Calculated properties

At the DD-PBE0 on HSE06 geometries level, a substitutional Ge impurity neighboring a substitutional Au impurity (Ge_Si–Au_Si) in diamond cubic silicon (charge 0, spin 3/2, about C3v symmetry, nucleus: Si with 3 Si at 2.35 Å and 1 Ge at 2.38 Å, 3.96 Å from the atom with the most spin, mean of 3 alike) (remark: the ground state is unsure; the isotropic part lacks core polarization) shows an isotropic hyperfine constant a(²⁹Si) of -3.13 MHz and a silicon-29 dipolar hyperfine coupling constant (A∥ − A_iso)/2 of -1.52 MHz.
At the r2SCAN+rVV10 level, the etch step (*Ge)3Ge(OCH3) + HF(g) → (*Ge)2GeF(OCH3) + *GeH (HF breaking the Ge-Ge back bond) on mono-H-terminated Ge(111), one H per top-layer Ge (A = 1.25 nm² per surface cell) shows a zero-point energy correction to the activation barrier, relative to the adsorbed state of -0.16 eV, a ZPVE correction to the saddle-point energy relative to isolated reactants of -0.08 eV, a ΔZPE of adsorption before reaction of 0.08 eV and a ΔE_ZPE for the reaction, from isolated reactants to product of 0.00 eV.
At the HSE06 hybrid DFT level, a vacancy on the O sublattice neighboring a substitutional F impurity at the O site (V_O–F_O) in α-quartz silica [P3221] (total spin moment of 1 μB in the +2 charge state and 0 μB in the +1 charge state, with a metastable structure in the +1 charge state) (remark: one charge is never the lowest (negative U); the pair isn't bound at some charges; such barriers missed their lab check, and real ones can be far lower) shows an Eb (Marcus), electron capture, q = +2 of 1.87 eV, a classical activation energy for hole capture at charge +1, from the CC diagram of 0.15 eV and a Marcus-theory energy barrier to hole capture, initial charge +1 of 0.06 eV.
At the HSE06 hybrid DFT level, a substitutional Pt impurity at the Mg site (Pt_Mg) in rock salt magnesium oxide (charge 0, spin 1, about Oh symmetry, nucleus: Mg with 6 O at 2.02 to 2.11 Å, 4.25 Å from the atom with the most spin, mean of 6 alike) (remark: the isotropic part lacks core polarization) shows an isotropic HFCC of magnesium-25 of -2.29 MHz and an axial component b of the ²⁵Mg hyperfine tensor (A∥ = A_iso + 2b) of -0.26 MHz.
At the r2SCAN+rVV10//rev-vdW-DF2 level, Al(CH3)3 adsorbed on Al-terminated RuAl(100) precovered with 3.1 (Cp) per nm² (lateral cell area: 1.61 nm²) (remark: the same calculation in rev-vdW-DF2 missed its lab check on clean surfaces) shows a surface binding energy of the adsorbate, Eb (negative if bound) of -0.73 eV.
At the r2SCAN meta-GGA level, interstitial C near the interface of Al2O3 on 4H-SiC(0001) (3.1 Å into the amorphous Al2O3 from interface 1, the Si face, (0001), of 4H-SiC against Al2O3, bonded to 1 Al + 2 O at charge +2, bonded to 4 Al at charge -4, Fermi level at the VBM of 4H-SiC, against graphite) (remark: one site in one model; includes a wider rearrangement of the stack; the defect moves or rebonds away from this site; not converged with the cell's size; its depth differs with its charge; not checked against measurements) shows an E^f (q = -4) of 9.69 eV.
According to DD-r2SCAN, a substitutional C impurity at the N site (C_N) in h-boron nitride [P63/mmc] (spin-polarized, total moment 0 μB at charge state +1 and 1 μB at charge state 0) (remark: such barriers missed their lab check, and real ones can be far lower) has a classical activation energy for hole capture at charge 0, from the CC diagram of 0.02 eV and a Marcus-theory energy barrier to hole capture, initial charge 0 of 0.02 eV.
At the HSE06 ΔSCF level, a Si atom (bonded to 2 O at 1.64 to 1.66 Å, 1 C at 1.97 Å and 1 Si at 2.52 Å; 1.3 Å from the defect's centre; 0.8 Å into the amorphous SiO2 from the interface) at an O vacancy with added H (charge -1; 0.8 Å into the amorphous SiO2 from the interface) in a stack of SiO2 on 4H-SiC(11-20) (remark: atoms' shifts narrowly missed their lab check; one small model of the interface; its carriers may lie in a trap of the stack's own; the passivant doesn't stay bonded at the defect; the frozen core made Si's shifts 12% too large in test molecules) shows a change in the same atom's Si 2p binding energy on introducing the defect of -1.26 eV.
According to HSE06 hybrid DFT, Ca on Hf's site next to Nb on Hf's site in monoclinic HfO2 [P21/c] (in its lowest form at each charge) (remark: not checked against measurements) has a P_min (q = -1, EF at VBM), lowest principal value of the elastic dipole tensor Pij (P > 0 for expansion) of 1.3 eV, an intermediate principal double-force moment of the defect (elastic dipole, positive = expansive), charge -1, Fermi level at the top of the valence band of 4.6 eV and a largest eigenvalue of the defect force-dipole tensor at charge -1, with the Fermi level at the valence band edge (positive when the defect expands the lattice) of 9.4 eV.
At the LAK on r2SCAN geometries level, cubic BN (F-43m) with Si on 3.12% of the N sites (2.7×10²¹ cm⁻³) (periodic array of neutral dopants, at the undoped r2SCAN lattice, site symmetry 3m, no spin-orbit coupling) (remark: not checked against measurements; another form is close in energy, and other methods may prefer it) shows a calculated mean energy of the lowest minority-spin impurity band in the gap above the valence band edge of 1.94 eV, a calculated onset of the lowest minority-spin impurity band in the gap relative to E_VBM of 1.70 eV, a calculated top of the lowest impurity band in the minority-spin channel in the band gap, measured from the valence band maximum of 2.20 eV, a filling fraction of the lowest-lying minority-spin impurity band within the gap of 100 %, a silicon share of the lowest minority-spin impurity-derived band in the band gap of 27 % and a contribution from atoms neighbouring the Si impurity to the lowest-lying minority-spin defect band in the gap of 33 %.
According to DD-RSH-CAM, a substitutional Nb impurity at the Ga site (Nb_Ga) in ordered Ga0.875Al0.125As [F-43m] (ordered alloy, Wyckoff position 4a, coordinated by 4 As at an average distance of 2.46 Å) has a zero-phonon line for electron capture in charge state +1 of 1.36 eV, a lattice relaxation energy for electron capture by the +1 charge state of 0.10 eV, a mean phonon energy ħω for electron capture at q = +1 of 27 meV, a lower limit of the Huang-Rhys parameter for electron capture at q = +1 of 3.8, a classical activation energy for non-radiative electron capture by a centre of charge +1 of 3.83 eV and a vertical emission energy for radiative electron capture by the +1 state of 1.26 eV.
According to HSE06 on r2SCAN geometries, a Zn atom (bonded to 5 O; to 4 O without the defect; 3.13 Å from the defect) at interstitial H (charge -1; as a hydroxyl; nearest metals Zn at 2.4 Å, Zn at 2.6 Å, In at 2.7 Å, In at 2.8 Å and In at 2.8 Å) in a-InZnO (In:Zn = 2:1) (remark: such values missed their lab check; a learned potential made the glass; it may ionize in a larger cell; metals trap two of the electrons, and in HSE06 such forms are almost never as stable as charge +1; the sign means little, as η is near 1) has a C_Q (e²qQ/h) of ⁶⁷Zn of -30.9 MHz.
At the ωB97X-D3(BJ) level, the exchange reaction WOF4(g) + SiCl(CH3)3(g) → WOClF3(g) + SiF(CH3)3(g) shows a length of the reacting W–F bond in the first reactant of 1.85 Å, a Mayer bond order of the first reactant's reacting tungsten–fluorine bond of 1.02, a Hirshfeld charge of W in the first reactant of 1.01 e, a d(Si–Cl) of the reacting bond in the second reactant of 2.08 Å, a Mayer bond order of the second reactant's reacting silicon–chlorine bond of 1.09 and a Hirshfeld charge on Si in the second reactant of 0.39 e.
According to PBEsol on r2SCAN geometries, Li diffusion via vacancies in molybdenum mononitride [Pnma] (on the Mo site, paired with a V_Mo, axes b < c < a) (remark: the same calculation in r2SCAN missed its lab check; the perfect host can distort, which makes this less sure; a structure wasn't relaxed in its final electronic state) has a Q at fixed vacancy concentration of 2.87 eV.
According to r2SCAN meta-GGA, an O atom (bonded to 1 In and 2 Ga; to 1 In and 3 Ga without the defect; 3.05 Å from the defect) at an O vacancy (charge +2; the missing O was bonded to 2 In and 1 Ga; nearest metals In at 2.2 Å, In at 2.3 Å, Ga at 2.8 Å, Ga at 3.3 Å and Ga at 3.5 Å) in amorphous In-Ga oxide (In:Ga = 1:2) (remark: such values missed their lab check; a learned potential made the glass; includes a lasting rearrangement of the glass) has a C_Q(¹⁷O) of 4.44 MHz and an asymmetry ηQ of the quadrupole coupling tensor of 0.25.
At the rev-vdW-DF2 level, the reaction Al(EtCp)(CH3)2* → Al(EtCp)(CH3)* + CH3* on Al-terminated Ni2Al3(10-11) (remark: the saddle has no imaginary mode on a rigid slab; the saddle is mainly another motion than the bond's breaking; further bonds break past the saddle) shows an Al–C distance in the transition state, breaking bond of 3.26 Å and a zero-point energy contribution to the forward activation barrier of -0.01 eV.